DFT results

La2IrPdGe4 (space group Amm2) / r2SCAN / principal EFG component Vzz at the Pd site -3.22 ×10²¹ V/m² / quadrupole asymmetry parameter for palladium 0.60 / magnitude of the Pd quadrupole coupling constant 51.4 MHz / maximum palladium nuclear quadrupole resonance (NQR) frequency 14.5 MHz
Li6CuF8 (space group I4/mmm) / r²SCAN+U / principal EFG component Vzz at the Cu site 29.8 ×10²¹ V/m² / quadrupole asymmetry parameter for copper 0.00 / magnitude of the Cu quadrupole coupling constant 159 MHz / maximum copper nuclear quadrupole resonance (NQR) frequency 79.4 MHz
Na2PbGeCl6 (space group R3) / r²SCAN+rVV10 / principal EFG component Vzz at the Pb site -9.06 ×10²¹ V/m² / quadrupole asymmetry parameter for lead 0.00 / principal EFG component Vzz at the Ge site -4.05 ×10²¹ V/m² / quadrupole asymmetry parameter for germanium 0.00 / magnitude of the Ge quadrupole coupling constant 19.2 MHz / maximum germanium nuclear quadrupole resonance (NQR) frequency 3.20 MHz
Mg5Cu6Zn (space group Immm) / r2SCAN / principal EFG component Vzz at the Zn site 0.38 ×10²¹ V/m² / quadrupole asymmetry parameter for zinc 0.39 / magnitude of the Zn quadrupole coupling constant 1.11 MHz / maximum zinc nuclear quadrupole resonance (NQR) frequency 0.323 MHz
LaNi5Ge2 (space group Immm) / r2SCAN / principal EFG component Vzz at the La site -6.64 ×10²¹ V/m² / quadrupole asymmetry parameter for lanthanum 0.52 / magnitude of the La quadrupole coupling constant 33.1 MHz / maximum lanthanum nuclear quadrupole resonance (NQR) frequency 6.89 MHz / principal EFG component Vzz at the Ge site 5.44 ×10²¹ V/m² / quadrupole asymmetry parameter for germanium 0.72
Ba4AgTa3O12 (space group Im-3m) / r2SCAN / principal EFG component Vzz at the Ag site 0.00 ×10²¹ V/m² / principal EFG component Vzz at the Ba site -0.49 ×10²¹ V/m² / quadrupole asymmetry parameter for barium 0.00 / magnitude of the Ba quadrupole coupling constant 2.77 MHz / maximum barium nuclear quadrupole resonance (NQR) frequency 1.39 MHz / principal EFG component Vzz at the Ta site -81.1 ×10²¹ V/m²
La2YAg2 (space group P4/mbm) / r2SCAN / principal EFG component Vzz at the Ag site 12.3 ×10²¹ V/m² / quadrupole asymmetry parameter for silver 0.40
TlBaScCl6 (space group P-31c) / r²SCAN+rVV10 / principal EFG component Vzz at the Tl site 4.76 ×10²¹ V/m² / quadrupole asymmetry parameter for thallium 0.00 / principal EFG component Vzz at the Ba site 7.98 ×10²¹ V/m² / quadrupole asymmetry parameter for barium 0.00 / magnitude of the Ba quadrupole coupling constant 45.5 MHz / maximum barium nuclear quadrupole resonance (NQR) frequency 22.8 MHz
C6H12CuN2O8 (space group Fdd2) / r²SCAN+rVV10 / principal EFG component Vzz at the N site 0.73 ×10²¹ V/m² / quadrupole asymmetry parameter for nitrogen 0.93 / magnitude of the N quadrupole coupling constant 0.361 MHz / maximum nitrogen nuclear quadrupole resonance (NQR) frequency 0.354 MHz / principal EFG component Vzz at the Cu site -14.7 ×10²¹ V/m² / quadrupole asymmetry parameter for copper 0.14
Y2Fe15Al2 (space group R-3m) / r2SCAN / principal EFG component Vzz at the Y site 4.38 ×10²¹ V/m² / quadrupole asymmetry parameter for yttrium 0.00 / principal EFG component Vzz at the Al site 0.76 ×10²¹ V/m² / quadrupole asymmetry parameter for aluminum 0.00 / magnitude of the Al quadrupole coupling constant 2.70 MHz / maximum aluminum nuclear quadrupole resonance (NQR) frequency 0.809 MHz
Hf3Se (space group Cmcm) / r2SCAN / principal EFG component Vzz at the Se site -5.85 ×10²¹ V/m² / quadrupole asymmetry parameter for selenium 0.59
Y3Rh2Ga3 (space group Cmcm) / r2SCAN / principal EFG component Vzz at the Rh site -6.49 ×10²¹ V/m² / quadrupole asymmetry parameter for rhodium 0.07
Sc4HfAl2 (space group R-3m) / r2SCAN / principal EFG component Vzz at the Hf site -4.36 ×10²¹ V/m² / quadrupole asymmetry parameter for hafnium 0.00 / magnitude of the Hf quadrupole coupling constant 356 MHz / maximum hafnium nuclear quadrupole resonance (NQR) frequency 76.2 MHz / principal EFG component Vzz at the Al site 0.65 ×10²¹ V/m² / quadrupole asymmetry parameter for aluminum 0.00
Zr5ZnSb9 (space group P4/n) / r2SCAN / principal EFG component Vzz at the Zn site -3.40 ×10²¹ V/m² / quadrupole asymmetry parameter for zinc 0.00 / magnitude of the Zn quadrupole coupling constant 10.0 MHz / maximum zinc nuclear quadrupole resonance (NQR) frequency 3.01 MHz
MnInAlSe4 (space group I-4) / r²SCAN+rVV10 / principal EFG component Vzz at the Se site -16.6 ×10²¹ V/m² / quadrupole asymmetry parameter for selenium 0.84
AgCoScF6 (space group P-31c) / r²SCAN+U / principal EFG component Vzz at the Sc site 2.42 ×10²¹ V/m² / quadrupole asymmetry parameter for scandium 0.00 / magnitude of the Sc quadrupole coupling constant 12.9 MHz / maximum scandium nuclear quadrupole resonance (NQR) frequency 2.75 MHz / principal EFG component Vzz at the F site -4.62 ×10²¹ V/m² / quadrupole asymmetry parameter for fluorine 0.56